Calculated properties

At the DD-r2SCANH with spin-orbit coupling level, LiAlSn2F12 (P-31c) shows a calculated band gap of 10.72 eV.

According to HSE06 hybrid DFT, orthorhombic MgAl2SiN4 (Pmn2_1) has a calculated band gap of 5.69 eV.

According to r2SCAN meta-GGA, MgTiO2 (P-6m2) has a calculated band gap of 0.98 eV.

According to DFT-LDA, C54 titanium digermanide (Fddd) has a calculated band gap of 0.00 eV. Experimentally, TiGe2 (Fddd) has a band gap of 0 eV (metallic, no gap).

At the DD-RSH-CAM with spin-orbit coupling level, tetragonal ordered MgSe0.5S0.5 (P-4m2) shows a calculated band gap of 4.68 eV.

According to HSE06 hybrid DFT, La2CBr2 (P-3m1) has a calculated band gap of 1.05 eV.

According to r2SCAN+rVV10, monoclinic rhenium(III) iodide (C2/m) has a calculated band gap of 0.72 eV.

At the HSE06 hybrid DFT level, trigonal Al2TeO6 (P-31m) shows a calculated band gap of 3.60 eV.

According to r2SCANh, Ag23PbCdO4(PO4)7 (P1) has a calculated band gap of 1.12 eV.

At the HSE06 hybrid DFT level, cubic HfAuAl (F-43m) shows a calculated band gap of 0.94 eV.

At the DD-RSH-CAM with spin-orbit coupling level, TlGa12As13 (R3) shows a calculated band gap of 1.12 eV.

According to HSE06 hybrid DFT, Li2GdAlO4 (I-42m) has a calculated band gap of 6.75 eV.

According to HSE06 hybrid DFT, Hf4Zr3SbO16 (P1) has a calculated band gap of 2.65 eV.

At the r2SCAN meta-GGA level, hexagonal YRh2 (P6_3/mmc) shows a calculated band gap of 0.00 eV.

According to DD-r2SCANH with spin-orbit coupling, Zn3ScN3 (P63/mmc) has a calculated band gap of 1.88 eV.

According to HSE06 hybrid DFT, ZnO (P42/mnm) has a calculated band gap of 2.53 eV. In experiments on ZnO (P63mc), the band gap is 3.44 eV (0 K, direct).

At the GW (G0W0 from r2SCAN) level, α-Al2O3 (R-3c) shows a calculated band gap of 9.64 eV. Experimentally, it has a band gap of 8.8 eV (α, 300 K).

According to HSE06 hybrid DFT, orthorhombic Ce4PdO9 (Fmmm) has a calculated band gap of 2.33 eV.

According to r2SCAN+rVV10, Cs2LiScCl6 (Fm-3m) has a calculated band gap of 4.24 eV.

According to HSE06 hybrid DFT, KIr4Al3Ge (P4/nmm) has a calculated band gap of 0.00 eV.

According to r2SCANh, Ca4ZrN4 (C2/c) has a calculated band gap of 2.43 eV.

According to HSE06 hybrid DFT, Maddrell's salt (sodium metaphosphate) has a calculated band gap of 7.22 eV.

At the r2SCAN0 level, monoclinic Sr3Y8CrF32 (Cm) shows a calculated band gap of 6.70 eV.

At the r2SCAN+rVV10 level, rhombohedral Cs2Sr3Si4Te4O24 (R-3) shows a calculated band gap of 3.68 eV.